DFT results

formula & symmetry & functional & VRH shear modulus G [GPa] & Young's modulus (Voigt–Reuss–Hill average) [GPa] & stiffness matrix element C11 [GPa] & stiffness matrix element C12 [GPa] & stiffness matrix element C13 [GPa] & stiffness matrix element C33 [GPa] \\
\hline
AgCu5 & R32 & PET-OMAD-S (machine-learned potential) & 44.68 & 121.9 & 211.1 & 139.2 & 98.60 & 253.2 \\